Computed values

crystal; system; functional; remark; migration barrier of the Ti_Cu–V_Cu complex in the [-101] direction [eV]; migration barrier of the Ti_Cu–V_Cu complex in the [1-21] direction [eV]; diffusion barrier of the Ti interstitial or interstitialcy along [-101] [eV]; diffusion barrier of the Ti interstitial or interstitialcy along [1-21] [eV]
Ti diffusion along the coincidence interface of Cu(111) with two sheets of graphene; matched at 12:13 surface cells, rotated by 16.1°, graphene strained by -1.5% and -1.5%; r2SCAN+rVV10; "the same calculation in r2SCAN missed its lab check; an idealized interface"; 0.62; 0.62; 0.50; 0.50